Mg2Sc3S5 (space group I4/mmm, no. 139) was studied in r²SCAN+rVV10, where its bulk modulus equals 97 GPa.
H(i) in KNaCdTe2 (space group Cmc21, no. 36) was studied in r²SCAN+rVV10, against HSE06's band edges, where its depth of the donor charge transition level from the CBM equals 0.88 eV, its acceptor transition level relative to the valence band maximum equals 1.22 eV, its deepest defect level measured from the nearest band edge equals 0.88 eV and its formation energy of H_i⁺ at the VBM relative to H2 gas equals 0.78 eV.
Hf3Pt3CuInSn2 (space group Imm2) was studied in r²SCAN, where its formation enthalpy equals -0.86 eV/atom.
Within r²SCAN, Hf2NiSi4SbTe (space group Cmmm, no. 65) is found to have a shear elastic modulus of 74 GPa and an elastic modulus (E) of 180 GPa.
PbCu6MnW8O32 (space group P1, no. 1) was studied in r²SCAN+U, where its shear elastic modulus equals 49 GPa and its elastic modulus (E) equals 129 GPa.
Within r²SCAN, YZrNi2 (space group P21/m, no. 11) is found to have a shear elastic modulus of 30 GPa and an elastic modulus (E) of 83 GPa.
Within r²SCAN+rVV10, the (111) RuInGa2 surface (space group P42/mnm, no. 136) is found to have a γ_surf of 1.37 J m-2.
the (010) Ag2AlTe3 surface (space group Cc, no. 9) was studied in r²SCAN, where its ionisation energy equals 4.47 eV.
Within HSE06+D3, P2O3 (space group P21, no. 4) is found to have a magnetic moment of 0.00 μB/atom.
OsTaO6 (space group Fm-3m) was studied in r²SCAN, where its formation enthalpy equals -1.87 eV/atom.
Within r²SCAN, the (10-10) MgZrAs2 surface (space group P63mc, no. 186) is found to have a γ_surf of 0.91 J m-2.
Within r²SCAN, Li3InV2O8 (space group R3, no. 146) is found to have a density ρ of 3.35 g/cm³ and a cohesion energy of 5.20 eV/atom.
Cu2Ga4(NH3)2Se7 (space group Imm2, no. 44) was studied in rev-vdW-DF2, where its formation enthalpy equals -0.40 eV/atom.
Pb2La2O7 (space group Fd-3m, no. 227) was studied in HSE, where its computed min. direct gap equals 2.19 eV and its bandgap calculated with spin–orbit coupling (SOC) equals 2.15 eV.
Within HSE, Ti16Ge8O47Se (space group P1, no. 1) (nonmagnetic calculation) is found to have a cell volume per atom of 19.5 Å3/atom.
CaN9 (space group P-1, no. 2) was studied in HSE, where its computed bandgap equals 0.00 eV.
TiTaPb (space group P4/nmm, no. 129) was studied in r²SCAN, where its density ρ equals 10.97 g/cm³, its formation energy with respect to competing phases equals 125 meV/atom, its cohesion energy equals 5.08 eV/atom and its DOS at EF equals 1.01 per eV per atom.
CuPS2 (space group C2/c) was studied in r²SCAN+rVV10, where its cell volume per atom equals 18.7 Å3/atom.
Within the study of adsorption in HSE06+D4 (starting from r²SCAN's structures), the (100) HfTiF6 surface (space group Fm-3m, no. 225) (slab: large) is found to have a HSE06+D4 adsorption energy of hydrogen of 0.22 eV.
Within HSE06, as a correction to r²SCAN+rVV10, the (001) Sc2Se3 surface (space group Fddd, no. 70) is found to have a HSE06 ionisation potential (IP) for the lowest-energy facet of 5.43 eV and an E_vac − EC (HSE06) of 4.05 eV.
Within r²SCAN, the (100) CaPdTe surface (space group F-43m, no. 216) is found to have a molecular H2 adsorption energy (DFT, r2SCAN) of -0.32 eV.
tetradymite (Bi2Te2S) was studied in rev-vdW-DF2, where its density ρ equals 7.36 g/cm³ and its formation energy with respect to competing phases equals -14 meV/atom. In the lab, it shows a density of 7.3 g/cm³ (tetradymite, natural mineral).
Within r²SCAN+U, K3Mn2Si2O8 (space group P-4, no. 81) is found to have a formation enthalpy of -2.45 eV/atom.
Within r²SCAN+rVV10, Cu6Ga6Te5Se7 (space group P1, no. 1) is found to have a shallow-donor binding energy in the hydrogenic effective-mass approximation of 6.5 meV, a hydrogenic donor radius of 87.3 Å and an effective static dielectric constant seen by a point charge of 12.7.